Relaxed structures from a DFT study of Cu on Ga's site at the perfect screw dislocation in GaAs (F-43m)

They can include metastable forms and reference structures, such as a clean host or a free molecule. Learned potentials proposed many of the starting structures, and made any amorphous part.

The defect in the dipole's cell (As288CuGa287), relaxed in r2SCAN:
576
Lattice="21.2493 -19.6576 2.0034 20.655 19.6576 -2.0062 0 0 16.0337" pbc="T T T"
Ga 30.108 10.23 -0.965
As 13.845 9.335 -0.753
Ga 13.84 6.883 -0.682
As 27.777 9.464 -0.746
As 25.466 6.182 -0.558
Ga 16.158 10.171 -0.598
Ga 23.125 10.259 -0.562
As 16.156 12.625 -0.558
Ga 25.43 13.557 -0.586
As 18.512 6.12 -0.506
Ga 20.822 6.962 -0.486
As 20.811 9.418 -0.526
As 23.114 12.716 -0.499
Ga 18.463 13.469 -0.467
Ga 18.541 3.667 -0.364
As 18.432 15.923 -0.313
Ga 20.734 16.783 -0.287
Ga 40.716 0.396 0.039
As 20.656 19.232 -0.02
Ga 5.787 0.482 0.114
Ga 30 0.54 0.337
Ga 14.124 -2.958 0.379
Ga 28.002 -2.804 0.446
As 5.687 2.922 0.384
Ga 35.973 3.599 0.441
As 33.668 2.721 0.616
Ga 8.003 3.695 0.616
As 11.855 -3.885 0.694
As 8.009 6.162 0.726
As 30.398 -6.969 0.809
Ga 11.813 -6.3 0.775
Ga 31.288 6.947 0.915
As 10.337 9.402 0.969
As 31.293 9.407 0.99
As 9.462 -6.972 1.125
Ga 10.33 6.94 1.055
Ga 32.717 -6.197 1.166
As 28.943 6.245 1.226
Ga 12.671 10.166 1.205
As 12.727 2.783 1.326
Ga 28.955 3.819 1.303
Ga 26.617 10.279 1.3
As 32.582 -3.757 1.373
As 15.018 6.088 1.37
As 17.326 9.374 1.426
As 24.297 9.454 1.426
As 26.616 12.741 1.371
Ga 14.985 13.444 1.432
Ga 7.039 -2.769 1.531
Ga 15.031 3.63 1.516
As 21.992 6.154 1.526
Ga 17.334 6.918 1.474
Ga 24.304 6.998 1.453
Ga 19.638 10.214 1.479
As 19.626 12.669 1.533
Ga 21.934 13.513 1.53
As 4.737 -3.641 1.592
As 26.662 2.907 1.58
Ga 34.941 -2.954 1.657
As 10.711 -0.57 1.658
As 19.712 2.849 1.677
Ga 22.015 3.698 1.665
As 21.895 15.966 1.689
As 34.846 -0.508 1.941
Ga 12.945 0.367 1.914
Ga 26.606 0.44 1.89
As 17.504 -0.456 2.018
As 24.34 -0.397 1.974
Ga 2.28 0.439 2.01
Ga 19.797 0.401 1.964
Ga 37.184 0.354 2.03
As 6.955 -0.333 2.098
As 20.001 -16.81 2.3
Ga 22.306 -15.953 2.312
As 22.207 -3.691 2.277
Ga 17.574 -2.907 2.269
Ga 24.512 -2.836 2.311
As 22.287 -13.497 2.444
As 19.927 -6.99 2.435
Ga 22.238 -6.143 2.435
As 15.273 -3.755 2.4
As 37.154 2.799 2.399
Ga 4.535 3.736 2.405
Ga 17.624 -12.749 2.495
Ga 24.601 -12.654 2.513
As 17.622 -10.29 2.543
As 24.606 -10.191 2.538
Ga 19.936 -9.446 2.488
Ga 15.282 -6.209 2.537
As 29.342 -3.542 2.497
As 15.309 -13.592 2.597
As 26.935 -6.874 2.581
Ga 10.612 -2.916 2.613
Ga 26.924 -9.339 2.664
Ga 29.274 -6.024 2.734
As 9.175 3.013 2.718
Ga 12.968 -9.482 2.763
As 12.972 -7.031 2.775
Ga 32.474 3.624 2.756
As 32.479 6.093 2.847
Ga 30.058 0.583 2.95
Ga 30.113 10.246 3.045
Ga 9.075 0.607 3.066
As 11.523 6.109 3.128
As 33.926 -7.044 3.183
Ga 8.289 -6.101 3.193
Ga 11.524 3.641 3.225
As 30.132 2.999 3.265
Ga 13.842 6.915 3.332
Ga 27.783 7.007 3.283
As 13.835 9.377 3.261
As 27.784 9.464 3.276
As 8.314 -3.63 3.366
Cu 31.554 -2.931 3.368
Ga 16.156 10.187 3.412
Ga 23.122 10.252 3.447
Ga 25.426 13.549 3.415
As 18.505 6.11 3.502
As 25.468 6.188 3.452
Ga 20.817 6.955 3.52
As 20.809 9.411 3.482
As 16.147 12.642 3.452
As 23.113 12.708 3.507
Ga 18.456 13.482 3.545
As 36.22 -3.761 3.593
As 16.219 2.808 3.58
Ga 18.53 3.654 3.646
Ga 25.491 3.733 3.567
Ga 38.521 -2.908 3.708
Ga 3.54 -2.833 3.655
As 23.187 2.888 3.687
As 18.423 15.937 3.701
Ga 20.724 16.79 3.728
As 27.907 -0.316 3.871
As 38.447 -0.458 3.964
As 3.384 -0.394 3.996
As 20.963 -0.425 3.991
Ga 16.265 0.369 3.961
Ga 23.241 0.438 3.961
Ga 40.741 0.4 4.011
As 20.632 19.239 4.004
As 13.936 -0.485 4.065
Ga 33.82 0.302 4.093
Ga 5.652 0.441 4.077
As 23.481 -16.769 4.29
Ga 18.815 -16.009 4.336
As 18.745 -3.729 4.286
Ga 21.046 -2.874 4.253
Ga 18.766 -6.182 4.434
As 25.747 -3.629 4.356
Ga 14.08 -2.929 4.386
Ga 28.078 -2.745 4.392
As 31.602 -0.684 4.407
As 5.71 2.91 4.393
As 18.798 -13.55 4.477
As 25.767 -13.466 4.523
Ga 21.112 -12.7 4.457
As 21.11 -10.241 4.493
Ga 23.427 -9.395 4.526
As 16.457 -7.025 4.526
As 23.426 -6.937 4.46
Ga 25.743 -6.084 4.544
Ga 35.965 3.607 4.468
Ga 14.145 -12.769 4.648
Ga 16.459 -9.48 4.564
Ga 28.082 -12.64 4.69
As 14.148 -10.316 4.716
As 28.089 -10.183 4.691
As 11.745 -3.665 4.679
As 33.656 2.748 4.661
Ga 7.998 3.839 4.674
As 7.99 6.263 4.748
As 30.429 -6.92 4.811
Ga 11.761 -6.15 4.775
Ga 30.414 -9.385 4.911
Ga 31.284 6.935 4.915
As 10.339 9.431 4.972
As 31.29 9.397 4.99
As 9.452 -6.947 5.141
Ga 32.777 -6.208 5.146
Ga 10.335 6.968 5.056
As 32.856 -3.772 5.199
As 28.963 6.16 5.246
Ga 12.661 10.212 5.228
Ga 26.605 10.288 5.305
As 12.72 2.733 5.363
Ga 28.962 3.693 5.362
As 15.014 6.071 5.373
As 17.325 9.372 5.43
As 24.292 9.449 5.436
As 26.6 12.74 5.382
Ga 7.058 -2.81 5.505
Ga 15.029 3.606 5.532
As 21.987 6.155 5.534
Ga 17.33 6.913 5.482
Ga 24.298 6.992 5.463
Ga 19.639 10.214 5.486
As 19.63 12.671 5.537
Ga 14.984 13.449 5.456
Ga 21.941 13.518 5.535
As 4.743 -3.655 5.591
Ga 35.106 -2.955 5.639
As 26.644 2.926 5.59
Ga 9.039 0.557 5.672
As 19.712 2.849 5.682
Ga 22.015 3.701 5.668
As 21.908 15.973 5.692
Ga 19.781 0.399 5.939
Ga 26.745 0.486 5.859
As 17.499 -0.464 5.964
As 35.141 -0.499 5.955
As 6.831 -0.388 6.027
As 24.443 -0.38 5.978
Ga 37.378 0.382 6.036
Ga 12.85 0.326 6.128
Ga 2.273 0.438 6.055
As 20.005 -16.81 6.302
Ga 22.308 -15.96 6.312
As 22.235 -3.681 6.284
Ga 17.565 -2.912 6.261
Ga 24.548 -2.823 6.312
As 22.289 -13.504 6.449
As 19.936 -6.983 6.447
Ga 22.25 -6.136 6.443
As 15.266 -3.764 6.38
As 37.196 2.815 6.401
Ga 4.53 3.731 6.387
Ga 17.625 -12.745 6.506
Ga 24.6 -12.659 6.521
As 24.596 -10.204 6.545
Ga 19.94 -9.441 6.498
Ga 15.28 -6.218 6.531
As 15.308 -13.585 6.618
As 17.625 -10.284 6.555
As 26.914 -6.918 6.588
As 29.251 -3.634 6.557
As 9.169 2.873 6.648
Ga 12.962 -9.486 6.736
Ga 26.915 -9.376 6.668
As 12.962 -7.031 6.721
Ga 29.235 -6.091 6.751
Ga 10.608 -3.017 6.826
Ga 32.429 3.634 6.796
As 32.459 6.101 6.86
As 31.649 -0.56 6.957
Ga 31.594 -2.991 7.127
As 10.695 -0.591 7.081
As 11.506 6.107 7.126
Ga 30.108 10.231 7.05
As 33.908 -6.98 7.236
Ga 8.268 -6.108 7.214
Ga 11.479 3.643 7.196
Ga 13.836 6.897 7.327
Ga 27.775 7.017 7.258
As 13.839 9.356 7.252
As 27.777 9.464 7.268
As 8.269 -3.651 7.406
As 30.121 2.871 7.353
Ga 16.156 10.176 7.419
Ga 25.428 13.557 7.432
As 18.512 6.121 7.511
As 25.467 6.181 7.458
Ga 20.823 6.962 7.531
As 20.811 9.418 7.492
Ga 23.125 10.259 7.455
As 16.154 12.631 7.461
As 23.113 12.717 7.519
As 36.237 -3.76 7.644
As 16.243 2.813 7.595
Ga 25.486 3.726 7.604
Ga 18.462 13.474 7.552
Ga 38.525 -2.905 7.742
Ga 3.557 -2.827 7.658
As 23.179 2.885 7.692
Ga 18.542 3.668 7.653
As 18.442 15.927 7.714
Ga 20.739 16.783 7.737
Ga 33.814 0.333 7.882
Ga 23.231 0.434 7.933
As 38.45 -0.458 8.035
As 3.482 -0.383 8.009
As 20.935 -0.422 7.981
As 27.787 -0.384 7.963
Ga 16.429 0.376 7.964
As 20.66 19.232 7.997
As 14.187 -0.507 8.052
Ga 40.729 0.403 8.053
Ga 5.786 0.482 8.13
Ga 21.038 -2.87 8.249
As 23.473 -16.768 8.302
Ga 18.838 -15.988 8.343
As 18.733 -3.722 8.286
Ga 18.757 -6.178 8.439
As 25.713 -3.654 8.384
Ga 14.124 -2.958 8.394
Ga 29.986 0.563 8.356
As 5.687 2.922 8.4
As 18.811 -13.537 8.484
As 25.766 -13.471 8.534
Ga 21.12 -12.696 8.462
As 21.113 -10.241 8.501
Ga 23.426 -9.401 8.535
As 16.445 -7.017 8.534
As 23.419 -6.946 8.472
Ga 28.028 -2.805 8.459
Ga 35.979 3.611 8.46
Ga 16.449 -9.475 8.573
Ga 25.735 -6.107 8.554
As 33.674 2.739 8.636
Ga 8.002 3.696 8.632
Ga 14.13 -12.753 8.66
Ga 28.073 -12.627 8.735
As 14.127 -10.288 8.723
As 28.08 -10.178 8.719
As 11.855 -3.884 8.709
As 8.009 6.162 8.742
As 30.408 -6.937 8.832
Ga 11.813 -6.3 8.79
Ga 30.412 -9.402 8.931
Ga 31.288 6.952 8.931
As 10.335 9.4 8.984
As 31.293 9.411 9.005
As 9.461 -6.971 9.14
Ga 10.329 6.94 9.069
Ga 32.714 -6.135 9.203
As 28.941 6.255 9.244
Ga 12.665 10.171 9.216
As 32.701 -3.658 9.306
As 12.725 2.783 9.339
Ga 28.952 3.833 9.327
Ga 26.617 10.278 9.316
As 15.016 6.091 9.378
As 17.323 9.376 9.442
As 24.297 9.453 9.443
As 26.617 12.74 9.387
Ga 15.029 3.631 9.528
As 21.993 6.153 9.542
Ga 17.332 6.919 9.49
Ga 24.304 6.997 9.47
Ga 19.636 10.214 9.497
Ga 14.978 13.446 9.45
Ga 21.932 13.513 9.549
As 4.733 -3.641 9.612
Ga 35.028 -2.926 9.624
Ga 7.036 -2.77 9.55
As 26.664 2.906 9.599
As 19.622 12.67 9.552
As 10.71 -0.57 9.674
As 19.713 2.847 9.693
Ga 22.016 3.696 9.68
As 21.888 15.965 9.717
As 34.888 -0.482 9.947
Ga 12.945 0.367 9.929
Ga 26.605 0.437 9.914
As 17.505 -0.456 10.033
As 24.338 -0.397 9.992
Ga 2.281 0.437 10.027
Ga 19.798 0.4 9.979
Ga 37.213 0.372 10.04
As 6.952 -0.335 10.116
As 20.007 -16.806 10.315
Ga 22.309 -15.953 10.327
As 22.202 -3.693 10.29
Ga 17.576 -2.907 10.281
Ga 24.502 -2.837 10.321
Ga 22.236 -6.146 10.449
As 15.274 -3.755 10.414
As 37.168 2.814 10.415
Ga 4.533 3.729 10.422
As 22.285 -13.499 10.46
Ga 17.626 -12.744 10.511
Ga 24.596 -12.662 10.529
Ga 19.936 -9.445 10.504
As 19.926 -6.99 10.451
As 15.311 -13.583 10.614
As 17.622 -10.286 10.559
As 24.596 -10.204 10.555
As 26.913 -6.904 10.606
Ga 15.283 -6.208 10.552
As 29.268 -3.624 10.606
Ga 10.612 -2.916 10.629
Ga 26.909 -9.359 10.684
As 9.173 3.009 10.734
Ga 12.968 -9.479 10.779
As 12.972 -7.029 10.79
Ga 29.244 -6.094 10.779
Ga 32.475 3.636 10.774
Ga 30.023 0.607 10.945
As 32.477 6.102 10.863
Ga 9.073 0.605 11.083
As 11.522 6.103 11.143
Ga 30.114 10.246 11.062
As 33.919 -7.036 11.2
Ga 8.29 -6.102 11.21
Ga 11.522 3.637 11.239
As 30.128 3.012 11.288
Ga 13.842 6.908 11.343
Ga 27.782 7.01 11.303
As 13.833 9.367 11.27
As 27.784 9.465 11.294
As 8.315 -3.631 11.382
Ga 31.559 -2.916 11.38
Ga 16.15 10.183 11.429
Ga 25.427 13.546 11.432
As 18.504 6.108 11.517
As 25.467 6.188 11.469
Ga 20.817 6.953 11.536
As 20.809 9.409 11.497
Ga 23.122 10.25 11.463
As 16.14 12.641 11.469
As 23.113 12.706 11.523
As 36.213 -3.759 11.609
As 16.217 2.808 11.594
Ga 25.489 3.733 11.585
Ga 18.45 13.48 11.564
Ga 38.513 -2.908 11.732
Ga 3.536 -2.836 11.678
As 23.186 2.888 11.704
Ga 18.529 3.652 11.661
As 18.396 15.934 11.733
Ga 20.706 16.789 11.756
As 27.901 -0.333 11.897
As 38.45 -0.457 11.981
As 3.38 -0.396 12.016
As 20.961 -0.425 12.007
Ga 16.265 0.368 11.976
Ga 23.238 0.439 11.98
Ga 40.742 0.4 12.029
As 20.625 19.237 12.025
As 13.936 -0.485 12.08
Ga 5.649 0.436 12.097
Ga 33.887 0.361 12.097
As 23.479 -16.772 12.307
As 18.74 -3.729 12.301
Ga 21.039 -2.874 12.265
Ga 18.824 -16 12.351
Ga 18.765 -6.182 12.45
As 25.688 -3.64 12.387
Ga 14.081 -2.93 12.401
Ga 27.989 -2.77 12.44
As 31.653 -0.579 12.357
As 5.706 2.905 12.411
As 18.801 -13.544 12.494
As 25.761 -13.475 12.54
Ga 21.113 -12.699 12.473
As 21.106 -10.243 12.51
Ga 23.42 -9.401 12.542
As 16.456 -7.024 12.543
As 23.412 -6.944 12.479
Ga 35.981 3.628 12.483
Ga 16.46 -9.478 12.581
Ga 25.725 -6.099 12.564
Ga 14.146 -12.764 12.665
Ga 28.074 -12.656 12.708
As 14.148 -10.312 12.733
As 28.076 -10.205 12.71
As 11.747 -3.665 12.695
As 33.677 2.78 12.675
Ga 7.995 3.829 12.693
As 30.408 -6.973 12.847
Ga 11.762 -6.15 12.792
As 7.985 6.25 12.766
Ga 30.402 -9.427 12.937
Ga 31.283 6.936 12.933
As 10.336 9.402 12.995
As 31.29 9.398 13.008
Ga 10.332 6.947 13.076
As 9.453 -6.948 13.158
Ga 32.759 -6.306 13.198
As 32.792 -3.894 13.31
As 28.962 6.163 13.266
Ga 12.665 10.16 13.255
Ga 26.605 10.287 13.323
As 12.719 2.731 13.38
Ga 28.958 3.696 13.385
As 15.013 6.068 13.389
As 17.324 9.369 13.445
As 26.601 12.739 13.399
Ga 7.06 -2.812 13.523
Ga 15.028 3.603 13.547
Ga 17.328 6.91 13.497
Ga 24.298 6.991 13.48
As 24.293 9.448 13.452
Ga 19.638 10.211 13.501
Ga 14.973 13.436 13.476
As 4.745 -3.658 13.61
Ga 35.055 -2.963 13.631
As 26.641 2.926 13.608
As 21.986 6.155 13.55
As 19.63 12.669 13.552
Ga 21.941 13.515 13.551
Ga 9.039 0.553 13.689
As 19.71 2.848 13.698
Ga 22.013 3.701 13.685
As 21.906 15.972 13.708
Ga 26.742 0.487 13.881
As 17.498 -0.463 13.981
As 35.128 -0.514 13.974
As 6.83 -0.391 14.045
As 24.437 -0.378 13.997
Ga 19.779 0.398 13.956
Ga 12.851 0.326 14.145
Ga 2.268 0.435 14.075
Ga 37.369 0.371 14.05
As 20.005 -16.811 14.319
Ga 22.307 -15.962 14.329
As 22.208 -3.683 14.306
Ga 17.564 -2.911 14.278
Ga 24.509 -2.821 14.336
As 15.264 -3.764 14.397
As 37.192 2.807 14.416
Ga 4.526 3.725 14.406
As 22.286 -13.507 14.466
Ga 17.63 -12.737 14.523
Ga 24.596 -12.666 14.538
Ga 19.939 -9.439 14.516
As 19.93 -6.983 14.466
Ga 15.279 -6.217 14.548
Ga 22.242 -6.138 14.461
As 15.316 -13.571 14.635
As 17.626 -10.28 14.573
As 24.588 -10.212 14.562
As 26.897 -6.933 14.605
As 29.205 -3.655 14.572
Ga 26.906 -9.389 14.685
As 12.962 -7.03 14.739
As 9.169 2.867 14.667
Ga 12.963 -9.485 14.754
Ga 29.216 -6.112 14.774
Ga 10.611 -3.018 14.843
Ga 32.43 3.634 14.815
As 32.46 6.1 14.877
As 31.64 -0.627 14.96
As 10.695 -0.592 15.098
As 11.507 6.099 15.148
Ga 8.269 -6.11 15.231
Ga 31.537 -3.062 15.221
Ga 11.48 3.637 15.217
As 33.918 -7.053 15.256
Ga 27.774 7.017 15.277
As 8.272 -3.652 15.423
As 30.125 2.855 15.364
As 16.242 2.813 15.613
Ga 25.482 3.728 15.62
As 36.149 -3.773 15.668
Ga 3.557 -2.827 15.673
As 23.176 2.887 15.709
Ga 38.469 -2.913 15.772
Ga 33.786 0.306 15.901
As 3.482 -0.383 16.027
As 20.932 -0.421 16.001
As 27.786 -0.382 15.976
Ga 16.428 0.377 15.982
Ga 23.227 0.436 15.952
As 14.186 -0.507 16.069
As 38.428 -0.466 16.058
As 23.468 -16.771 16.32
As 18.727 -3.722 16.309
Ga 21.029 -2.869 16.273
Ga 18.834 -15.993 16.36
As 25.69 -3.654 16.392
As 18.809 -13.54 16.501
Ga 21.119 -12.698 16.479
As 21.112 -10.243 16.519
As 23.414 -6.947 16.489
Ga 18.755 -6.178 16.459
As 25.761 -13.476 16.552
Ga 16.449 -9.475 16.591
Ga 23.425 -9.401 16.553
As 16.443 -7.018 16.553
Ga 25.729 -6.104 16.569
Ga 14.131 -12.753 16.678
As 14.127 -10.288 16.742
As 28.072 -10.189 16.734
Ga 28.068 -12.638 16.753
Ga 30.404 -9.425 16.949
